Calculated properties

triclinic Na4Zn2SnGeO8 [P-1] | DFT-PBE | alloy formation enthalpy from the C2/m parent compounds Na2ZnGeO4 and Na2ZnSnO4: 5.359 meV atom⁻¹